Computed values

With DFT-r2SCAN, we obtain for LaZrTe3 (C2/m) a minimum distance between any two atoms of 2.900 Å.
Calculations on a film, in (100) orientation, of Mg3Pt7 (thickness ≈ 14 Å, indexed as {110} in the underlying cubic cell) with MS1 yield a calculated E_g of 0.00 eV.